First-principles data

According to DD-PBE0 on HSE06 geometries, a substitutional Mg impurity in alpha-germanium (at the measured lattice, charge -1, spin 1/2, about Cs symmetry, nucleus: Ge with 4 Ge at 2.42 to 2.45 Å, 2.42 Å from the atom with the most spin) (remark: not fully relaxed; probably depends on the cell's size; sensitive to the k-mesh; the isotropic part lacks core polarization) has an isotropic hyperfine coupling A_iso of the ⁷³Ge nucleus of 1.34 MHz and a uniaxial part (A∥ − A_iso)/2 of the Ge-73 hyperfine tensor of -0.78 MHz.